Computed values

BeZnSeTe (No. 25)
functional: DFT-PBEsol
lowest optical phonon at the zone centre (negative if imaginary): 81.19 cm⁻¹
mean lattice thermal conductivity at 300 K: 19.55 W/(m K)
mean lattice thermal conductivity at 300 K with a single isotope of each element: 21.17 W/(m K)

Te2Se (No. 186)
functional: rVV10
lowest optical phonon at the zone centre (negative if imaginary): 22.58 cm⁻¹

SnPb5S6 (No. 162)
functional: DFT-r2SCAN
lowest optical phonon at the zone centre (negative if imaginary): -111.7 cm⁻¹

Cs2LiAg3F6 (C2)
functional: DFT-PBEsol
lowest optical phonon at the zone centre (negative if imaginary): 14.09 cm⁻¹

spinel MgV2O4, biaxial ε∥ = +2%, (001) plane
functional: DFT-r2SCAN
remark: not the ground state; doubtful: the result may have an error that comes from the set-up or the analysis
lowest optical phonon at the zone centre (negative if imaginary): -1428 cm⁻¹

Y2ScAg3 (P4/mmm)
functional: DFT-PBEsol
lowest optical phonon at the zone centre (negative if imaginary): 66.59 cm⁻¹
resistivity from phonons at 300 K (in the basal plane): 20.93 μΩ cm
resistivity from phonons at 300 K (along c): 23.87 μΩ cm
electron-phonon coupling constant λ: 0.341
electrons' mean free path at 300 K: 6.097 nm

NiAs-type AlAs (No. 194), biaxial ε∥ = -2.4%, (0001) plane
functional: DFT-PBEsol
lowest optical phonon at the zone centre (negative if imaginary): 145.9 cm⁻¹

PtCo2Al (No. 119)
functional: EAM (force field)
lowest optical phonon at the zone centre (negative if imaginary): 135.8 cm⁻¹

Nb3Au (Pm-3n)
functional: DFT-PBEsol
lowest optical phonon at the zone centre (negative if imaginary): 83.67 cm⁻¹

ordered Cd0.4Zn0.6S0.2Se0.8 (No. 160), biaxial ε∥ = -4.5%, (11-20) plane
functional: DFT-PBEsol
lowest optical phonon at the zone centre (negative if imaginary): 23.51 cm⁻¹

Be2Cd3S3Se2 (No. 160)
functional: DFT-r2SCAN
lowest optical phonon at the zone centre (negative if imaginary): 21.06 cm⁻¹

B1 PbS, biaxial ε∥ = -1%, (111) plane
functional: WC
lowest optical phonon at the zone centre (negative if imaginary): 89.05 cm⁻¹

La2SSeH2 (No. 164)
functional: DFT-PBEsol
lowest optical phonon at the zone centre (negative if imaginary): 99.23 cm⁻¹
mean electronic relative permittivity: 8.101
long-wavelength refractive index (mean over directions): 2.846
birefringence (extraordinary less ordinary index): -0.053

NiGe (No. 129), biaxial ε∥ = -4.5%, (110) plane
functional: rVV10
lowest optical phonon at the zone centre (negative if imaginary): 91.73 cm⁻¹

ordered Zr0.5Ti0.5Sb (No. 166)
functional: PET-OMat-S (machine-learned potential)
lowest optical phonon at the zone centre (negative if imaginary): 115.1 cm⁻¹

Ni5Sn (No. 65)
functional: MACE-MPA-0 (machine-learned potential)
lowest optical phonon at the zone centre (negative if imaginary): 121.8 cm⁻¹